Computed values

Crystal; Case; Functional; Remark; Result
regular Al-O bond near the interface of Al2O3 on Al0.25Ga0.75N(0001); 1.6 Å into the amorphous Al2O3 from interface 1, the Ga face, (0001), of Al0.25Ga0.75N against Al2O3, total charge 0, reaction: among the atoms of Al-O + H2O, a step that breaks Ga-O, O-Al, O-Al, Al-O and O-H and forms Ga-O, Al-O, O-H, O-Al, Al-O, Al-O and Al-O; r2SCAN+rVV10; "one path at one site in one model; not checked against measurements"; "ΔEIS vs. neutral site + H2O(g) 1.07 eV; relative energy of the final state (zero: separated neutral site and H2O gas molecule) 0.42 eV"
regular Si-O bond near the interface of SiO2 on the polar faces of 4H-SiC; 0.1 Å into the amorphous SiO2 from interface 1, the Si face, (0001), of 4H-SiC against SiO2, total charge 0, reaction: Si-O + H2O → Si-OH + H-O; r²SCAN; "one path at one site in one model; the bonds that change differ from those named; not checked against measurements"; "ΔEIS vs. neutral site + H2O(g) -2.94 eV; relative energy of the final state (zero: separated neutral site and H2O gas molecule) 2.09 eV"
regular In–O bond near the a-SiO2/a-InGaZnO4 interface (model 2); 0.2 Å into the amorphous SiO2 from interface 2, total charge 0, reaction: In-O + H2O → In-OH + H-O; r²SCAN; "one path at one site in one model; the bonds that change differ from those named; the reactants have a lower arrangement; not checked against measurements"; ΔEIS vs. neutral site + H2O(g) 0.03 eV
ordinary Si-Si bond close to the interface of SiO2 with Si0.5Ge0.5(001) coherently strained to Si; 1.6 Å into the Si0.5Ge0.5 from interface 1, total charge 0, reaction: among the atoms of Si-Si + H2O, a step that breaks Si-Si and O-H and forms Si-O, Si-H and Si-O; r²SCAN; "one path at one site in one model; not checked against measurements"; "ΔEIS vs. neutral site + H2O(g) -0.28 eV; relative energy of the final state (zero: separated neutral site and H2O gas molecule) -0.01 eV"
O-vacancy defect near the SiO2/Si(001) interface, structure 2; 1.4 Å into the amorphous SiO2 from interface 1, total charge 0, reaction: Si-Si + H2O → Si-OH + H-Si; RPBE; "one path at one site in one model; the reactants have a lower arrangement; not checked against measurements"; ΔEIS vs. neutral site + H2O(g) 0.62 eV
regular zinc-oxygen bond near the interface of amorphous Al2O3 on amorphous InGaZn4O7; 0.2 Å into the amorphous Al2O3 from interface 1, total charge 0, reaction: Zn-O + H2O → Zn-OH + H-O; HISS; "one path at one site in one model; not checked against measurements"; "ΔEIS vs. neutral site + H2O(g) 0.67 eV; transition-state energy relative to the isolated neutral site and gas-phase H2O 2.07 eV; relative energy of the final state (zero: separated neutral site and H2O gas molecule) 0.81 eV"
regular Hf-O bond near the interface of HfO2/nitrided SiO2 on Si(001); 1.1 Å into the amorphous SiO2 from interface 2, the first interface of SiO2 with HfO2, total charge 0, reaction: Hf-O + H2O → Hf-OH + H-O; r²SCAN; "one path at one site in one model; not checked against measurements"; ΔEIS vs. neutral site + H2O(g) -0.39 eV
regular aluminum-oxygen bond near the interface of amorphous HfO2 on amorphous Al2O3; 0.3 Å into the amorphous Al2O3 from interface 2, total charge 0, reaction: Al-O + H2O → Al-OH + H-O; r²SCAN; "one path at one site in one model; not checked against measurements"; "ΔEIS vs. neutral site + H2O(g) 0.01 eV; transition-state energy relative to the isolated neutral site and gas-phase H2O 0.90 eV; relative energy of the final state (zero: separated neutral site and H2O gas molecule) 0.83 eV"